DFT results

formula & space group & functional & result \\
\hline
Al₅NAsP₂Sb & Cm & DFT (PBEsol) & maximum phonon frequency at Γ (simulation cell) 647.6 1/cm; energy relative to the composition-weighted average of Al₅NAs₃Sb and Al₅NP₃Sb in their Cm forms 5.375 meV per atom \\
Hf2MoC3 & C2/m & MACE-MPA-0 (machine-learned potential) & maximum phonon frequency at Γ (simulation cell) 676.7 1/cm \\
RhAsSe & P2₁3 & PET-OMAD-S+D3(BJ) (machine-learned potential) & maximum phonon frequency at Γ (simulation cell) 281.0 1/cm \\
ordered Hf₀.₅Ti₀.₅Se₂ & C2/c & r2SCAN+rVV10 & maximum phonon frequency at Γ (simulation cell) 272.9 1/cm \\
Sn₂S₂SeTe & Pm & r2SCAN+D3(BJ) & maximum phonon frequency at Γ (simulation cell) 301.8 1/cm \\
NaAgNb₆O₁₆ & C2 & r2SCAN meta-GGA & maximum phonon frequency at Γ (simulation cell) 891.9 1/cm; energy relative to the composition-weighted average of AgNb₃O₈ and NaNb₃O₈ in their C2/c forms 0.774 meV per atom \\
ordered Ta₀.₅Nb₀.₅P₂ & P1 & r2SCAN meta-GGA & maximum phonon frequency at Γ (simulation cell) 446.6 1/cm \\
lithium hydrogen sulfide (LiSH) & Ama2 & MACE-MPA-0 (machine-learned potential) & maximum phonon frequency at Γ (simulation cell) 2626 1/cm \\